DFT results

Task: estimate the SevenNet-l3i5 (machine-learned potential) result for Cs2KNaAu2As2 in Pm, No. 6 (remark: doubtful: the cell and its end members may not have kept one structure).
Answer: K3NaAu2As2–Cs3NaAu2As2 mixing energy (Pm endmembers as reference) 19.71 meV/atom

Task: estimate the r²SCAN result for CsK2NaAu2As2 in Pm, No. 6 (remark: doubtful: the cell and its end members may not have kept one structure).
Answer: K3NaAu2As2–Cs3NaAu2As2 mixing energy (Pm endmembers as reference) 17.22 meV/atom